Simulation summary

## Y3ZrO (Pm-3m)
DFT (LDA) results
formation enthalpy: -1.29 eV atom⁻¹